Se-substituted 3C-SiC (F-43m) at a doping level of 1.5×10²¹ atoms/cm³ (3.12% of C lattice positions), periodic dopants in charge state q = 0, undoped lattice parameters from r2SCAN, w/o SOC / DFT (r2SCAN) (remark: the same calculation in HSE06 missed its lab check; the mass is rough, as the band is strongly mixed) / optical effective mass of electrons m*_opt: 0.412 m_e / intraband plasma frequency: 3.18 eV
Zn2SnO4 (P4122) with 6.25% of the O sites occupied by F (3.1×10²¹ cm⁻³), dopants neutral and periodically repeated, neighbours 3 Zn and 1 Sn, cell held at the undoped r2SCAN lattice, Wyckoff site symmetry 1, SOC off / DFT (r2SCAN) (remark: the same calculation in HSE06 missed its lab check; another form is close in energy, and other methods may prefer it) / optical effective mass of electrons m*_opt: 0.616 m_e / intraband plasma frequency: 2.63 eV
InSb (F-43m) with Si on 6.25% of the In sites (9.0×10²⁰ cm⁻³), periodic array of neutral dopants, at the undoped r2SCAN+rVV10 lattice, no spin-orbit coupling / TASK on r2SCAN geometries (remark: the same calculation in HSE06 missed its lab check; the sampled k-points may miss some valleys) / optical effective mass of electrons m*_opt: 0.218 m_e / intraband plasma frequency: 2.39 eV
ZnTe (F-43m) with Br on 3.12% of the Te sites (5.6×10²⁰ cm⁻³), periodic array of neutral dopants, at the undoped r2SCAN+rVV10 lattice, no spin-orbit coupling / TASK on r2SCAN geometries (remark: the same calculation in HSE06 missed its lab check; the sampled k-points may miss some valleys) / optical effective mass of electrons m*_opt: 0.277 m_e / intraband plasma frequency: 1.66 eV
H-substituted rutile GeO2 (P42/mnm) ([H] = 7.5×10²⁰ cm⁻³, 1.04% of O sites), periodic dopants in charge state q = 0, undoped lattice parameters from r2SCAN, w/o SOC / LAK on r2SCAN geometries (remark: the same calculation in HSE06 missed its lab check; the mass is rough, as the band is strongly mixed) / optical effective mass of electrons m*_opt: 0.621 m_e / intraband plasma frequency: 1.29 eV
bulk InSb (F-43m) in which 3.12% of the antimony sites are occupied by sulfur (impurity density 4.5×10²⁰ cm⁻³), neutral dopants in a periodic supercell, lattice constants fixed at the undoped r2SCAN+rVV10 values, without SOC / LAK on r2SCAN geometries (remark: the same calculation in HSE06 missed its lab check; the sampled k-points may miss some valleys) / optical effective mass of electrons m*_opt: 0.190 m_e / intraband plasma frequency: 1.81 eV
substitutionally Ce-doped MgZnO2 (Pmc21, 6.25% of Mg sites, 1.3×10²¹ cm⁻³), ordered alloy phase, periodic dopants in the neutral charge state, undoped r2SCAN lattice vectors, spin-orbit effects omitted / TASK on r2SCAN geometries (remark: the same calculation in HSE06 missed its lab check; the mass is rough, as the band is strongly mixed) / optical effective mass of electrons m*_opt: 0.601 m_e / intraband plasma frequency: 1.74 eV
substitutionally H-doped MgZnO2 (Pmc21, 6.25% of O sites, 2.6×10²¹ cm⁻³), ordered alloy, periodic array of neutral dopants, site beside 2 Mg and 2 Zn, at the undoped r2SCAN lattice, site symmetry m, no spin-orbit coupling / LAK on r2SCAN geometries (remark: the same calculation in HSE06 missed its lab check; another form is close in energy, and other methods may prefer it) / optical effective mass of electrons m*_opt: 0.719 m_e / intraband plasma frequency: 2.25 eV
heavily doped InGaZnO4 (R3m) in which 1.4×10²¹ vanadium atoms per cm³ replace 11.1% of the zinc atoms, layered Ga/Zn ordering, periodically repeated neutral impurities, r2SCAN lattice of the pure host crystal, spin-orbit coupling not included / TASK on r2SCAN geometries (remark: the same calculation in HSE06 missed its lab check; the mass is rough, as the band is strongly mixed) / optical effective mass of electrons m*_opt: 0.551 m_e / intraband plasma frequency: 1.85 eV
Se-substituted 3C-SiC (F-43m) at a doping level of 1.5×10²¹ atoms/cm³ (3.12% of Si lattice positions), neutral dopants in a periodic supercell, lattice constants fixed at the undoped r2SCAN values, -43m site symmetry, without SOC / DFT (r2SCAN) (remark: the same calculation in HSE06 missed its lab check; another form is close in energy, and other methods may prefer it; the mass is rough, as the band is strongly mixed) / optical effective mass of electrons m*_opt: 0.554 m_e / intraband plasma frequency: 2.74 eV